formula; space group; system; theory; remark; result
orthorhombic Pt3Rh2CuAl6; Cmmm; -; r²SCAN; -; "D_calc 10.21 g/cm³; mean nearest-neighbour distance 2.619 Å; a-axis length 5.743 Å; length of lattice vector b 17.53 Å; c-axis length 3.283 Å; ⟨dNN⟩ (Rh site, 14-fold coordination) 2.797 Å"
Cr2Co3Ir3; Fmmm; -; SOGGA; doubtful; calculated Eg 0.00 eV
rhombohedral Au2AlGaO4; R-3m; -; DFT-LDA; doubtful: the gap is so narrow that the bands may be inverted; directional harmonic mean hole mass ⟨1/mh*⟩⁻¹ 0.342 m_e
orthorhombic PdAg2Se; Cmcm; (001) plane strained biaxially by -1.5%; HSE; -; density of states within about 0.2 eV of the Fermi energy 0.093 states/eV per atom
HfZr3P4; P-3m1; +2.25% shear strain between [11-20] and [1-100]; PET-MAD-S 1.6 (machine-learned potential); -; "E(ε) − E(0) 1.617 meV/atom; shear stress component 1.326 GPa"
tetragonal SrCo2SiGe; I4mm; -; GGA-PBEsol; -; "D_calc 6.206 g/cm³; mean nearest-neighbour distance 2.436 Å; a-axis length 3.930 Å; c-axis length 10.61 Å; ⟨dNN⟩ (Co site, 4-fold coordination) 2.281 Å"
orthorhombic AgBi2Sb; Pmmm; -; DFT-LDA; -; density of states within about 0.2 eV of the Fermi energy 0.462 states/eV per atom
tetragonal SnZn4Se5; I4/mmm; 5 GPa; OFR2; -; density of states within about 0.2 eV of the Fermi energy 0.194 states/eV per atom
tetragonal TlHBr2; I4/mcm; shear strain of +1.5% between the [110] and [001] directions; HSEsol; -; "calculated direct band gap 3.312 eV; directional harmonic mean hole mass ⟨1/mh*⟩⁻¹ 0.593 m_e"
trigonal Pt2ZnGa2; P-3m1; -; DFT-LDA; -; volume 15.7 Å³ per atom
orthorhombic MnFe4Pt3Pd4; Pmmm; -; optB88-vdW; "not the ground state; doubtful: it includes the strain energy of another functional's geometry"; ΔEf -0.15 eV/atom
trigonal In2Hf3N4; P-3m1; -; r2SCAN+SOC; -; density of states within about 0.2 eV of the Fermi energy 0.190 states/eV per atom